{"formula": "Li2TiWO6", "sg": "R3", "case": "+1.2% uniaxial strain along [0001]", "xc": "PBE", "volume [Å³ per atom]": 10}
{"formula": "B2NP", "sg": "#160", "xc": "PBE", "theoretical electronic band gap [eV]": 0.3}
{"formula": "SnNbPb2O6", "sg": "#123", "xc": "MACE-MPA-0 (machine-learned potential)", "volume [Å³ per atom]": 14}
{"formula": "BiZnLiS4", "sg": "#82", "case": "P = 0.5 GPa", "xc": "GLLB-SC", "theoretical electronic band gap [eV]": 1.6}